First-principles data

amorphous SiO<sub>2</sub>/monolayer MoS<sub>2</sub> stack, Si atom (bonded to 4 O at 1.54 to 1.67 Å; 1.5 Å from the defect's centre; 2.0 Å into the amorphous SiO2 from the interface) at an O dangling bond (backed by one Si) (charge -1; 0.7 Å into the amorphous SiO2 from the interface) in a stack by HSE06 on HSE06+D3(BJ) geometries (remark: one small model of the interface) -> IAO partial charge on Si in the ground state 1.75 e